| Formula | System | Functional | Remark | Bader charge on Hf in the ground state [e] | Bader atomic charge q(Hf) in the core-hole final state, hole charge counted [e] | max–min spread in initial-state Hf 4f7/2 chemical shifts among like atoms [eV] |
|---|---|---|---|---|---|---|
| hydroxylated (-111) face of monoclinic-phase HfO2 bearing 2.3 terminal and 2.3 bridging OH groups per square nanometer | surface Hf atom (bonded to 6 O, and to I of the adsorbate; 1.6 Å below the adsorbate-free surface's top heavy atom; one of 3 alike) beside intact adsorbed HfI4, coverage 0.76 per nm² | r²SCAN on r²SCAN+rVV10 geometries | at best metastable, as a reacted form is lower; a bond of the surface opens | 2.64 | 2.75 | 0.28 |